{"formula": "sodium manganese trichloride (NaMnCl3)", "sg": "#148", "case": "(11-20) plane strained biaxially by +3%, remaining dimensions unchanged", "xc": "r2SCAN+rVV10", "magnetic moment [μB/atom]": 1.0}
{"formula": "CoIr3Sb4Te4", "sg": "R3", "case": "+2.4% biaxial strain in the (0001) plane", "xc": "PET-OMat-S (machine-learned potential)", "cell volume per atom [Å3/atom]": 23}
{"formula": "Sc3NiAl5", "sg": "#189", "xc": "r2SCAN-L", "formation energy [eV atom⁻¹]": -0.6}
{"formula": "ordered Sn0.5Ge0.25Si0.25", "sg": "#24", "xc": "HSE", "calculated VBM–CBM gap [eV]": 0.3}